Calculated properties

According to r2SCAN+SOC, Cr₂ScB₄ (No. 71) has a magnetocrystalline anisotropy constant of 0.21 MJ/m³ and a magnetocrystalline energy of 0.044 meV per magnetic atom.
According to HSE06, SnBa₂Te₂F₂ (No. 115) has a computed VBM–CBM gap of 1.49 eV.
At the r2SCAN level, antiperovskite InNd₃C shows a PDOS(EF) of neodymium 5d orbitals per eV per atom of Nd of 0.25, a PDOS(EF) of indium 5s orbitals per eV per atom of In of 0.004, a PDOS(EF) of indium 5p orbitals per eV per atom of In of 0.30 and a PDOS(EF) of carbon 2p orbitals per eV per atom of C of 0.35.
According to r2SCAN, TiZr₃Hf₄ (No. 25) has a mean Bader charge on hafnium atoms of 0.21 e, a mean Bader charge on zirconium atoms of -0.28 e and a mean Bader charge on titanium atoms of 0.02 e.